Crystal, Symmetry, System, Theory, Remark, Result
ZnF2(110) with a single ZnF2 unit added, -, "ligand transfer F* + SiCl4 → Cl* + SiFCl3, which hands Cl to the added Zn atom (originally bonded to 5 F), 1.65 nm² cell", ωB97M-V//r2SCAN+rVV10, not checked against measurements; the product has a lower form, ΔE_r from isolated reactants to desorbed products -0.60 eV; desorption energy of the gaseous reaction product 0.80 eV
amorphous SiO2 surface with a free OH density of 1.4 nm⁻², -, "one impact of a neutral 25 eV O atom, incident along the normal, aimed at a point 0.1 Å from the highest Si atom, on a line that passes 1.28 Å from O at the top and 1.96 Å from H 0.1 Å above the top, slab at 0 K", RPBE molecular dynamics, "not checked against measurements; one trajectory, not a mean; a learned potential made the glass", largest depth attained by O along the inward normal from the uppermost host atom (negative above it) -0.17 angstrom; maximum recoil energy of any slab atom 13.65 eV
HfZrO4, Pc, "Sb on Hf's site, polar orthorhombic phase, Hf and Zr in alternate (001) planes, charge 0, spin 1/2, about C1 symmetry, nucleus: Hf with 7 O at 2.06 to 2.26 Å, 3.69 Å from the atom with the most spin", HSE06, this charge is never the stable one; the isotropic part lacks core polarization, isotropic component of the ¹⁷⁷Hf hyperfine tensor 4.23 MHz; dipolar ¹⁷⁷Hf hyperfine coupling constant T (A∥ = a_iso + 2T) 0.64 MHz
clean Ta(110) single-crystal surface, -, "ordered monolayer of the alkyne C8H6 (R-C≡CH → RCC* + ½ H2, R = phenyl), 4.35 molecules per nm², 2 per cell", BEEF-vdW on rev-vdW-DF2 geometries, this kind of calculation missed its lab check; such changes were mostly too negative, ΔΦ -0.70 eV
zinc-blende SiC, -, "silicon self-interstitial (Si_i), 3C polytype, charge +2, spin 1, about C3v symmetry, nucleus: Si with 4 C at 1.82 to 2.01 Å and 1 Si at 2.38 Å, 2.38 Å from the atom with the most spin, mean of 3 alike", PBEsol on HSE06 geometries, the ground state is unsure; the cell is far too small for this state; the isotropic part lacks core polarization, ²⁹Si a_iso -2.24 MHz; ²⁹Si dipolar hyperfine coupling T (A∥ = a_iso + 2T) -0.57 MHz
uncovered (110) face of tungsten, -, "band of the symmetric Mo-C stretch of C bonded to Mo and O (one mode per cell) at the reacting site after the step Mo(CO)6 → Mo(CO)5* + CO*, 1.1 nm² cell", rev-vdW-DF2, not checked against measurements; the product may have lower forms, "infrared intensity I_⊥ (per cell, field perpendicular to the surface plane) 5.4 km/mol"
β-Ga2O3, C2/m, "Ge on Ga's site next to Ti on Ga's site, charge +1, spin 1/2, on the Ga site with 4 O at a mean 1.84 Å and the Ga site with 6 O at a mean 2.00 Å, about C1 symmetry, nucleus: Ga with 4 O at 1.83 to 1.87 Å, 3.45 Å from the atom with the most spin", HSE06, "rough, as it's sensitive to the k-mesh; the isotropic part lacks core polarization", ⁶⁹Ga isotropic hyperfine coupling 15.3 MHz; dipolar hyperfine coupling T(⁶⁹Ga) (A∥ = A_iso + 2T) 0.74 MHz
the reaction MoO2Br2(g) + 3/2 Si2Cl6(g) + 13/2 H2(g) → MoSi2(s) + SiBr2(g) + 9 HCl(g) + 2 H2O(g), -, -, RPBE//rev-vdW-DF2, "this method missed its lab check, putting depositions too far uphill", electronic reaction energy ΔE_r 5.36 eV; ΔG at 200 °C with each gas at 1 bar 3.28 eV; ΔG at 300 °C with each gas at 1 bar 2.79 eV; ΔG at 400 °C with each gas at 1 bar 2.31 eV
subsurface Cl_i at the Al-terminated γ-TiAl(110) surface, -, "indices of the four-atom cell, 1.5 Cl atoms/nm², most stable site up to 2.15 Å deep", rev-vdW-DF2, "metastable, as a structure with a displaced host atom lies lower", maximum host-atom displacement Δr_max 0.85 angstrom; elastic strain energy stored in the host lattice 2.62 eV
monoclinic HfO2, P21/c, "W on Hf's site next to a vacancy of Hf, net spin 0 μB at charge 0 and 1 μB at charge -1", DD-r2SCAN, "one charge is never the lowest (negative U); the carrier changes its orbital on the way; one vibration describes it poorly; from an extrapolated curve; such barriers missed their lab check, and real ones can be far lower", "classical electron capture barrier at charge 0 from the configuration coordinate diagram 0.00 eV; activation barrier for capture of an electron at charge 0, Marcus model 0.23 eV"
amorphous InGaZnO_x (In/Ga/Zn molar ratio 3/2/1), -, "O atom (neighbours Ga at 1.93 Å (which has 5 O), Ga at 1.95 Å (5 O), In at 2.27 Å (6 O), In at 2.47 Å (6 O)), defect-free, quenched sample 7, 1 eV broadening, energy scale calibrated to ZnO's measured peak", r2SCAN with half a core hole, not checked against measurements; a learned potential made the glass, "peak absorption cross section at the oxygen K edge (1st peak out of 3) 1.01 Mb; O K-edge XAS peak cross-section (peak 2 of 3) 0.74 Mb; O K-edge XAS peak height (absolute cross section, 3rd of 3 peaks) 1.18 Mb"
normal Ge–Ge bond with one extra H near the interface of Ge(001) with nitrided GeO2, -, 1.1 Å into the Ge from interface 2, HSE06, one site in one model; the passivant doesn't stay bonded at the defect; the defect moves or rebonds away from this site; not checked against measurements, "hydrogen binding energy (positive when bound, relative to the free atom) for a charge-conserving reaction at q = 0 1.90 eV"